When the (210) surface plane of cubic AlSc3B (Pm-3m, #221) is calculated with r²SCAN, the vacuum work function is 2.87 eV.